DFT results

## polar orthorhombic (Pca21) ZrO2 with Ge on 6.25% of the cation sites, (001) film at 0% biaxial strain, one quasi-random Zr30Ge2O64 cell, uniform polarization reversal with oxygen crossing the cation planes, through Pbcm
DFT (LDA) results
remark: not checked against measurements
polarization switching barrier: 138.4 meV per formula unit
energy of the polarization-reversed state with respect to the starting state, for a fixed dopant arrangement: 0.4 meV per formula unit
switched charge density along c divided by two (P_s): 75.4 μC/cm2